First-principles data

HSE06 run on rutile SnO₂ [P4₂/mnm], nearest-neighbor Al_{Sn}–Zn_{Sn} pair (remark: shallow levels aren't counted) finished: lower limit of the stable charge-state range = -3 e
r2SCAN+rVV10 with HSE06 band edges run on tetragonal WOF₄ [I4], N_{O} defect, growth conditions most conducive to defect formation (remark: further charges may be stable) finished: formation energy ΔEf with the Fermi level at the center of the bandgap = 2.42 eV